Computed values

* BeZnS₂ [R3m, #160], (0001) plane strained biaxially by +1.6%, remaining dimensions unchanged: DFT-r2SCAN average nearest-neighbor distance 2.181 angstrom, shortest bond length from Zn to its first coordination sphere 2.303 angstrom, maximum first-shell Zn–neighbour separation r_max 2.332 angstrom
* Sr₄GeTe₅ [I4/mmm, #139]: PET-OMat-S (machine-learned potential) average volume per atom 36.2 Å^3/atom
* W₂Co₃Al [Cmmm, #65]: EAM (force field) lowest zone-center optical phonon frequency (negative if imaginary) 39.03 cm-1
* MnSb₂ (manganese diantimonide) [I4/mcm, #140]: r2SCAN+rVV10 (remark: doubtful) spin polarization near the Fermi level -12.95 %
* Rb₂KTlI₄ [P2/m, #10], -2.4% axial strain in the [100] direction: DFT-PBEsol (remark: without LO-TO splitting) maximum zone-center phonon frequency (no LO-TO splitting) 108 cm-1
* Ta2W2Nb [C2/m]: DFT-PBEsol (remark: without LO-TO splitting) maximum zone-center phonon frequency (no LO-TO splitting) 219 cm-1
* Na₂InRhCl₆ [R3, #146]: DFT-HSE06 heat of formation -1.32 eV/atom
* Ti3Mg2 [R-3m], -0.8% biaxial strain in the (0001) plane: DFT-PBEsol average volume per atom 18.1 Å^3/atom
* Ta₂MoSe₄Te₂ [P3m1, #156], -2.4% axial strain in the [112̄0] direction: DFT-HSE06 N(E) within ~0.2 eV of E_F 0.536 states/eV per atom
* NiSi₂ (nickel disilicide) [I4/mcm, #140]: r2SCAN+rVV10 N(E) within ~0.2 eV of E_F 0.246 states/eV per atom
* Sc₂AuZn [P4/mmm, #123]: MACE-MPA-0 (machine-learned potential) lowest zone-center optical phonon frequency (negative if imaginary) 16.61 cm-1
* HgTlAlSeTe3 [P1]: PET-OMAD-S (machine-learned potential) average volume per atom 31.5 Å^3/atom
* Al₃Ga₂PAs₄ [Imm2, #44], P = 2 GPa: HSE12 lowest zone-center optical phonon frequency (negative if imaginary) 71.63 cm-1
* GaB₂P₃ [P3m1, #156], -0.8% (0001) biaxial strain: r2SCANh calculated minimum direct energy gap 2.163 eV, strain-induced change in total energy 1.884 meV atom⁻¹, direction-averaged in-plane stress σ_ip (positive for tension) -2.566 GPa
* Cd₂Mg₄S₅Se [R3m, #160]: PET-OMAD-S (machine-learned potential) average volume per atom 23.8 Å^3/atom
* Ti₃NbZn₂ [P4/mmm, #123]: DFT-HSE06 (remark: without LO-TO splitting) maximum zone-center phonon frequency (no LO-TO splitting) 265 cm-1